First-principles data

| compound | space group | functional | density [g/cm³] | cohesive energy [eV/atom] | states at Fermi level [per eV per atom] |
|---|---|---|---|---|---|
| TiBF | #63 | r2SCAN+rVV10 | 3.94 | 5.93 | 0.358 |